compound  space group  system  method  remark  Zr-91 spin-dipolar hyperfine constant A_dip (A∥ = A_iso + 2A_dip) [MHz]
ZrHfO4  Pc  Pt incorporated on the Hf sublattice (Pt_Hf), polar orthorhombic phase, Hf and Zr in alternate (001) planes, charge -3, spin 1/2, about C1 symmetry, nucleus: Zr with 7 O at 2.02 to 2.33 Å and 1 Pt at 2.77 Å, 2.77 Å from the atom with the most spin  PBEsol on HSE06 geometries  hardly checked against measurements for such a metal; this charge is never the stable one; the isotropic part lacks core polarization  -1.01
ZrSiO4  I41/amd  La on Zr's site next to N on O's site, charge +1, spin 1/2, about C1 symmetry, nucleus: Zr with 7 O at 2.04 to 2.50 Å and 1 N at 2.26 Å, 2.26 Å from the atom with the most spin  r²SCAN on HSE06 geometries  a lower, rearranged state exists; the isotropic part lacks core polarization; in a test radical the isotropic part was over 25% off the all-electron value  -2.38